DFT results

AlCl–Br bond-breaking step AlBrCl* → AlCl* + Br* on Al-terminated D023-ZrAl$_3$(110); rev-vdW-DF2; Al-Br distance in the transition state (breaking bond) 3.00 Å; magnitude of the transition state's imaginary frequency (rigid slab) 58 cm-1; net Bader charge on the adsorbate in the transition state -0.88 e; zero-point correction to the forward barrier -0.01 eV